At the PBEsol level, hexagonal VMnAlC in P$\bar{6}$m2 shows a net magnetization of 0.3 Bohr magnetons per atom. At the r2SCAN level, orthorhombic ScVSn$_2$ in Pmn2$_1$ (ferromagnetic) shows a net magnetization of 0.4 Bohr magnetons per atom. At the PBE level, α′-NaV$_2$O$_5$ (P = 3 GPa) shows a net magnetization of 0.1 Bohr magnetons per atom. At the PBEsol level, monoclinic Li$_4$Co$_3$OF$_8$ in Cm (biaxially strained by -1% in the (100) plane) shows a net magnetization of 0.6 Bohr magnetons per atom.